First-principles data

crystal, system, functional, remark, product-state energy with the free molecule plus empty glass as the zero of energy (negative = more stable) [eV]
amorphous silicon oxycarbide with 9% C and no H (modelled as Si42C10O64), "reaction Si-O + HF → Si-F + H-O of one molecule with one Si-O bond, mean over 3 typical bonds", r2SCAN on r2SCAN+rVV10 geometries, the same calculation in r2SCAN+rVV10 missed its lab check on reaction energies; the glass is a bond-switching model; at some sites the attacked bond doesn't fully break, 0.41